Hf2TiN3 [Immm] by PET-MAD-S 1.6 (machine-learned potential) => alloy formation enthalpy from the Fm-3m parent compounds HfN and TiN 3.000 meV/atom